## LiNbO3-type ZnTiO3 (R3c), +1.5% shear strain between [0001] and [1-100]
DFT (PBEsol) results
computed smallest direct gap: 2.849 eV
experimental value: unstrained ZnTiO3 (R-3): band gap = 3.1 eV

## ordered Ga₀.₄Al₀.₆P (Cm, #8)
hybrid DFT (HSE06) results
computed smallest direct gap: 2.812 eV
median energy of the optical transitions: 5.533 eV